Crystal & System & Theory & Remark & Intrinsic coercive field from max. dE/dP along the path, forward switching [MV/cm] & Backward intrinsic coercive field (maximum-slope estimate from the switching path) [MV/cm] \\
\hline
wz-AlN:Zn,Ti with 8.33% Zn and 8.33% Ti as percentages of all cation sites & ε = 0% (biaxial), (0001) film, Al$_{40}$Zn$_4$Ti$_4$N$_{48}$ SQS supercell, collective wurtzite-to-wurtzite inversion via the layered-hexagonal geometry & LDA & the same calculation in r2SCAN+rVV10 missed its lab check; real films switch at far lower fields & 29.5 & 29.0 \\